Computed values

We ran r²SCAN on ScFe₂Ge₂ [Pbcm, no. 57] and found that its maximum local moment m_max is 2.53 Bohr magnetons, its μ_0M_s is 0.00 T and its FM stabilisation energy against the most favourable competing order is -157 meV per magnetic atom.
We ran r²SCAN on Na₃CuF₅ [C2/c, no. 15] (remark: the magnetic order is undecided) and found that its maximum local moment m_max is 0.74 Bohr magnetons, its μ_0M_s is 0.10 T and its FM stabilisation energy against the most favourable competing order is 0.0 meV per magnetic atom.
We ran r²SCAN on RhIn [P6/mmm, no. 191] and found that its maximum local moment m_max is 0.28 Bohr magnetons, its μ_0M_s is 0.00 T, its absolute spin polarisation at the Fermi level is 0.0 % and its FM stabilisation energy against the most favourable competing order is -9 meV per magnetic atom.
When UCo₃B₂ [P6/mmm, no. 191] is calculated with GGA-PBE, the maximum local moment m_max is 1.29 Bohr magnetons, the μ_0M_s is 0.27 T, the absolute spin polarisation at the Fermi level is 56 % and the FM stabilisation energy against the most favourable competing order is 11 meV per magnetic atom.
When Sr₃Cr₂W₂O₁₂ [Pn3̄m, no. 224] is calculated with r2SCAN+U, the maximum local moment m_max is 2.34 Bohr magnetons, the μ_0M_s is 0.00 T and the FM stabilisation energy against the most favourable competing order is -35 meV per magnetic atom.
When TlFeCl4 [I41/a] is calculated with GGA-PBE, the maximum local moment m_max is 3.62 Bohr magnetons, the μ_0M_s is 0.00 T and the FM stabilisation energy against the most favourable competing order is -7 meV per magnetic atom.
We ran r2SCAN+U+rVV10 on Sr₃MnTa₂O₉ [P3̄m1, no. 164] and found that its maximum local moment m_max is 4.14 Bohr magnetons, its μ_0M_s is 0.00 T and its FM stabilisation energy against the most favourable competing order is -5 meV per magnetic atom.
When Mn₃FeH [P4/mmm, no. 123] is calculated with r²SCAN, the maximum local moment m_max is 3.71 Bohr magnetons, the μ_0M_s is 1.24 T and the absolute spin polarisation at the Fermi level is 21 %.
When KNiMnS₂ [P4/nmm, no. 129] is calculated with r²SCAN (remark: the magnetic order is undecided), the maximum local moment m_max is 3.61 Bohr magnetons, the μ_0M_s is 0.16 T, the absolute spin polarisation at the Fermi level is 48 % and the FM stabilisation energy against the most favourable competing order is -139 meV per magnetic atom.
When MnO [P-6m2] is calculated with r2SCAN+U, the maximum local moment m_max is 4.24 Bohr magnetons, the μ_0M_s is 0.00 T and the FM stabilisation energy against the most favourable competing order is -114 meV per magnetic atom. In experiments on MnO (Fm-3m), the ordered moment is 5 μB (for Mn, neutron diffraction).
When CeW4O13 [I4/mmm] is calculated with r²SCAN (remark: the magnetic order is undecided), the maximum local moment m_max is 0.95 Bohr magnetons, the μ_0M_s is 0.04 T and the absolute spin polarisation at the Fermi level is 12 %.
When Cr2SiO5 [C2/c] is calculated with r2SCAN+U, the maximum local moment m_max is 2.32 Bohr magnetons, the μ_0M_s is 0.00 T and the FM stabilisation energy against the most favourable competing order is -54 meV per magnetic atom.